| crystal | space group | case | experiment | theory | remark | result |
|---|---|---|---|---|---|---|
| trigonal ordered WSe1.75Te0.25 | No. 156 | +2% equibiaxial strain in (0001) | - | PBE+D3(BJ) | - | lattice parameter a 3.373 Å; lattice parameter c 25.63 Å; D_calc 9.312 g/cm^3; mean nearest-neighbor separation 2.566 Å; minimum first-shell coordination distance d_min of W 2.545 Å; maximum first-shell bond length around tungsten 2.714 Å |
| tetragonal Ag3V9O16 | No. 115 | - | - | r²SCAN | - | highest spin moment of any atom 1.910 μ_B |
| hexagonal close-packed Ni | - | - | Ni (Fm-3m): saturation moment per atom = 0.6 μB (bulk value) | r²SCAN | - | magnetic moment per atom 0.68 μB per atom |
| rhombohedral Zr5C2N3 | No. 166 | - | - | GGA-PBEsol | - | lattice parameter a 3.257 Å; lattice parameter c 39.85 Å; D_calc 7.104 g/cm^3; mean nearest-neighbor separation 2.285 Å; minimum first-shell coordination distance d_min of C 2.274 Å; maximum first-shell bond length around carbon 2.334 Å |
| cubic SnPdZr | No. 216 | -0.75% equibiaxial strain in (111) | - | GGA-PBEsol | - | calculated band-gap energy 0.47 eV |
| monoclinic HfMgSi2O7 | No. 5 | uniaxial [010] strain of +1.5% | - | GGA-PBE | doubtful | mh* (harmonic average over directions) 2.648 m0 |
| MoSe2 | - | free-standing 2D crystal, -0.5% uniaxial strain along the shortest lattice vector | - | GGA-PBE | - | ΔE vs. the undeformed cell 0.320 meV/atom; uniaxial stress as force per unit width (positive for tension) -0.530 N/m |
| Mg2CdZnO4 | P4/mmm | +2% biaxial strain in the (110) plane | - | GGA-PBEsol | - | lowest Γ-point phonon frequency excluding acoustic modes (imaginary reported as negative) 84.20 cm⁻¹ |
| Ti2N2O | Cmc21 | -1.5% uniaxial strain along [100] | - | vdW-DF | - | calculated smallest valence-to-conduction band gap at the same k-point 2.126 eV |
| hexagonal MoW4NbC6 | No. 187 | under biaxial strain of -3% in the (0001) plane, other dimensions fixed | - | GGA-PBEsol | - | mean nearest-neighbor separation 2.149 Å; minimum first-shell coordination distance d_min of W 2.129 Å; maximum first-shell bond length around tungsten 2.171 Å |
| hexagonal Zn2CdO3 | No. 186 | - | - | r²SCAN | - | second-order elastic constant C33 217.6 GPa; second-order elastic constant C44 20.71 GPa; ν (Hill average) 0.396; longitudinal sound velocity vl (polycrystalline) 5.230 km s⁻¹; S-wave velocity of the polycrystalline material 2.173 km s⁻¹; Debye temperature from elastic wave velocities 309.9 K |
| ordered W0.25Mo0.75O3 | - | free-standing 2D crystal, in-plane strain: +1%, biaxial | - | GGA-PBE | - | calculated band-gap energy 1.85 eV |
| monoclinic ZnNa6Ge2 | No. 12 | constrained to the Na6ZnSn2 lattice | - | r2SCAN+rVV10 | - | density of states within about 0.2 eV of the Fermi energy 0.051 states/eV per atom |
| Cd2ZnSeTe2 | Imm2 | +3% biaxial strain in the (100) plane | - | r²SCAN | - | electron band mass 0.08 m0 |
| rhombohedral ScGaCl6 | No. 146 | - | - | PBE+D3(BJ) | - | D_calc 2.781 g/cm^3; mean nearest-neighbor separation 2.405 Å; lattice parameter a 6.203 Å; lattice parameter c 17.60 Å; mean Ga-site bond distance (CN = 6) 2.394 Å |
| monoclinic PbSnSi | No. 8 | - | - | GGA-PBEsol | doubtful: it includes the strain energy of another functional's geometry | formation energy 0.27 eV per atom |
| TaNbN2 | P-6m2 | +3% biaxial strain in the (0001) plane | - | GGA-PBE | - | density of states within about 0.2 eV of the Fermi energy 0.232 states/eV per atom; Fermi-surface average of vF 4.735 10⁵ m/s; ΔE vs. the undeformed cell 41.60 meV/atom; half-trace of the in-plane stress tensor (compression negative) 19.53 GPa |
| trigonal NbScTe2 | No. 164 | - | - | PET-OMAD-S (machine-learned potential) | - | volume per atom 22.3 Å³/atom |
| orthorhombic NiCoGe2 | No. 26 | -2% equibiaxial strain in (100) | - | CHGNet 0.3.0 (machine-learned potential) | - | volume per atom 13.3 Å³/atom |
| orthorhombic AlB3N4 | No. 44 | external pressure of 1 GPa | - | PBE+D3 | - | volume per atom 9.9 Å³/atom |
| Ge2NI | Pmn21 | - | - | HSE06@PBE | - | calculated band-gap energy 1.23 eV |
| MgCdS10 | C2/m | - | - | GLLB-SC | doubtful | mh* (harmonic average over directions) 0.735 m0 |
| rhombohedral ZnPb3S4 | No. 166 | external pressure of 6 GPa | - | r2SCAN+SOC | - | volume per atom 21.8 Å³/atom |
| trigonal Cd6S5Te | No. 156 | - | - | PET-OMat-S (machine-learned potential) | without LO-TO splitting | highest phonon wavenumber at q = 0 (without LO–TO splitting) 278 cm⁻¹ |
| monoclinic PbGeSi4N8 | No. 6 | - | - | PET-OMat-S (machine-learned potential) | - | lowest Γ-point phonon frequency excluding acoustic modes (imaginary reported as negative) 58.93 cm⁻¹ |
| trigonal AlBN2 | No. 156 | - | - | GGA-PBEsol | - | volume per atom 8.2 Å³/atom |
| trigonal Si3As4 | No. 159 | -2.4% equibiaxial strain in (0001) | - | HSE03 | doubtful: the step to a band edge, which was taken from another method's bands, may not hold here | calculated smallest valence-to-conduction band gap at the same k-point 0.664 eV |
| rhombohedral GeC | No. 166 | - | - | GGA-PBE | - | lowest Γ-point phonon frequency excluding acoustic modes (imaginary reported as negative) 136.7 cm⁻¹ |
| tetragonal TiDySi | No. 129 | - | - | r²SCAN | - | magnetic moment per atom 2.04 μB per atom |
| monoclinic TaZr2HfS8 | No. 10 | - | - | optB88-vdW | - | calculated band-gap energy 0.00 eV |
| WSe2 | - | free-standing 2D crystal | - | PBE0@PBE | - | calculated band-gap energy 2.82 eV |
| quartz (SiO2) | No. 154 | +1% equibiaxial strain in (0001) | - | non-SCC DFTB (tight binding) | - | ΔE vs. the undeformed cell 0.571 meV/atom; half-trace of the in-plane stress tensor (compression negative) 0.729 GPa |